| Compound | Space group | Case | Theory | Formation enthalpy [eV] |
|---|---|---|---|---|
| ScCaSb | I4/mmm | neutral Sb_Ca, 30-atom cell, from the pure elements | PET-MAD-S 1.6 (machine-learned potential) | 1.70 |